Calculated properties

Task: estimate the PBE result for Hf3Zr2N5 (space group R-3m) (remark: without LO-TO splitting).
Answer: highest-frequency Γ mode without LO–TO splitting 509 cm⁻¹

Q: What does PBEsol give for FeHg13 (space group C2/m)?
A: The net magnetic moment μ is 0.18 μB/atom.